Calculated properties

[PET-MAD-S 1.6 (machine-learned potential)] Cu2Au6In (Immm) (remark: doubtful: the cell and its end members may not have kept one structure): mixing energy relative to Cu8In and Au8In in the I4/mmm structure = -12.04 meV/atom